Compound & Space group & System & Theory & Result & lab value \\
\hline
HfVTe$_4$ & P2/m, no. 10 & vanadium-site Fe ($\mathrm{Fe_{V}}$), on 1 of 4 sublattice sites & rev-vdW-DF2 & lattice constant a 6.550 Å; lattice constant b 3.799 Å; lattice constant c 6.551 Å; mean distance from the doped site to its 6 nearest neighbours 2.667 Å; change in volume per atom -0.761 % & - \\
MgAgSb & F$\bar{4}$3m, no. 216 & Sb-site Si (SiSb), on 1 of 8 sublattice sites & DFT (r2SCAN) & lattice constant a 6.449 Å; mean distance from the doped site to its 4 nearest neighbours 2.645 Å; change in volume per atom -2.618 % & - \\
ordered Mg$_{0.5}$Zn$_{0.5}$O & P4/mmm, no. 123 & ε$_{biaxial}$ = +3%, strain plane (001) & DFT (PBE) & lattice constant a 3.131 Å; lattice constant c 4.182 Å & - \\
ordered Cd$_{0.2}$Zn$_{0.8}$Te & I$\bar{4}$m2, no. 119 & - & DFT (PBE) & lattice constant a 4.428 Å; lattice constant c 31.37 Å; density 5.463 g/cm³; mean distance to the nearest neighbour 2.698 Å; shortest distance between two atoms 2.679 Å & - \\
ordered Hf$_{0.5}$Zr$_{0.5}$TaSe$_4$ & P2/m, no. 10 & Se-site As (AsSe) (next to 2 Hf and 1 Ta), with 12.5% arsenic & r2SCAN+D3(BJ) & lattice constant a 6.310 Å; lattice constant b 3.615 Å; lattice constant c 12.33 Å; mean distance from the doped site to its 3 nearest neighbours 2.607 Å; change in volume per atom -0.200 % & - \\
SrCu2O2 & Fddd & Cl substituting for O, 1 in 12 & DFT (PBE) & lattice constant a 7.920 Å; lattice constant b 7.860 Å; lattice constant c 10.14 Å; mean distance from the doped site to its 2 nearest neighbours 2.447 Å; change in volume per atom 3.785 % & - \\
delta-AuSn & P63/mmc & - & DFT (r2SCAN) & lattice constant a 4.360 Å; lattice constant c 5.598 Å & a = 4.323, c = 5.517 Å (δ) \\
NiSe & R3m, no. 160 & - & DFT (PBEsol) & lattice constant a 9.833 Å; lattice constant c 3.288 Å; density 7.473 g/cm³; mean distance to the nearest neighbour 2.341 Å; shortest distance between two atoms 2.341 Å & a = 10.007, c = 3.333 Å (millerite type), density = 7.114 g/cm³ (γ, millerite type, powder, X-ray) \\
CrFeTe$_2$ & P$\bar{3}$m1, no. 164 & - & DFT (PBEsol) & lattice constant a 4.001 Å; lattice constant c 5.329 Å; density 8.161 g/cm³; mean distance to the nearest neighbour 2.623 Å; shortest distance between two atoms 2.609 Å & - \\
NbMoSe$_2$Te$_2$ & P$\bar{6}$m2, no. 187 & - & PBE+D3(BJ) & lattice constant a 3.484 Å; lattice constant c 12.69 Å & - \\
ordered WS$_{1.2}$Se$_{0.8}$ & Cm, no. 8 & - & PBE+D3(BJ) & lattice constant a 15.54 Å; lattice constant b 3.208 Å; lattice constant c 11.08 Å & - \\
ScHfCu$_2$ & P4/mmm, no. 123 & - & DFT (PBEsol) & lattice constant a 3.197 Å; lattice constant c 6.450 Å; density 8.830 g/cm³; mean distance to the nearest neighbour 2.762 Å; mean distance from Cu to its 14 nearest neighbours 2.961 Å & - \\
moissanite-6H (SiC) & - & Si-site Al (AlSi) (site 3 of 3), on 1 of 24 sublattice sites & DFT (PBEsol) & lattice constant a 3.084 Å; lattice constant c 15.18 Å; mean distance from the doped site to its 4 nearest neighbours 1.978 Å; change in volume per atom 0.663 % & - \\
AgSn2 & Fm-3m & In substituting for Sn, 1 in 16 & DFT (r2SCAN) & lattice constant a 6.731 Å; mean distance from the doped site to its 4 nearest neighbours 2.908 Å; change in volume per atom -0.376 % & - \\
rhombohedral InSe & - & - & r2SCAN+D3(BJ) & lattice constant a 4.023 Å; lattice constant c 25.30 Å & a = 4, c = 24.946 Å (γ-3R, single crystal) \\
ordered Ga$_{0.375}$Al$_{0.625}$P & P3m1, no. 156 & P-site S (SP) (next to 2 Al and 2 Ga), on 1 of 16 sublattice sites & DFT (PBEsol) & lattice constant a 7.726 Å; lattice constant c 6.304 Å; mean distance from the doped site to its 4 nearest neighbours 2.429 Å; change in volume per atom 0.061 % & - \\